Simulation summary

[optB88-vdW//rev-vdW-DF2] reaction Ir(C2H4)2Cp(g) + 25/2 O3(g) → Ir(s) + 2 C2H4(g) + 5 CO2(g) + 25/2 O2(g) + 5/2 H2O(g) (remark: this method missed its lab check, putting depositions too far uphill): electronic reaction energy = -43.62 eV, reaction free energy with each gas at 1 bar (200 °C) = -49.42 eV, reaction free energy with each gas at 1 bar (300 °C) = -50.66 eV, reaction free energy with each gas at 1 bar (400 °C) = -51.87 eV
[r2SCAN+rVV10//rev-vdW-DF2] formation of Ni₂Si(s) + 2 SiHI₃(g) + 8 CO(g) + 2 H₂(g) from 2 Ni(CO)₄(g) + 3 SiH₂I₂(g) (remark: this method missed its lab check, putting depositions too far uphill): electronic reaction energy = 4.15 eV, reaction free energy with each gas at 1 bar (200 °C) = -0.58 eV, reaction free energy with each gas at 1 bar (300 °C) = -1.47 eV, reaction free energy with each gas at 1 bar (400 °C) = -2.36 eV
[optB88-vdW//rev-vdW-DF2] net ALD reaction TaI₅(g) + 13/2 SiH₃Cl(g) → TaSi₂(s) + 13/2 H₂(g) + 13/4 SiH₂Cl₂(g) + 5/4 SiI₄(g) (remark: this method missed its lab check, putting depositions too far uphill): electronic reaction energy = -1.34 eV, reaction free energy with each gas at 1 bar (200 °C) = -3.05 eV, reaction free energy with each gas at 1 bar (300 °C) = -3.36 eV, reaction free energy with each gas at 1 bar (400 °C) = -3.69 eV
[RPBE//rev-vdW-DF2] reaction Ru(Me-amd)2(CO)2(g) + 2 BH3(g) → Ru(s) + 2 BH2N(C(CH3)(NCH3))(CH3)(g) + 2 CO(g) + H2(g), Me-amd: N,N'-dimethylacetamidinate (remark: this method missed its lab check, putting depositions too far uphill): electronic reaction energy = -1.71 eV, reaction free energy with each gas at 1 bar (200 °C) = -3.06 eV, reaction free energy with each gas at 1 bar (300 °C) = -3.33 eV, reaction free energy with each gas at 1 bar (400 °C) = -3.58 eV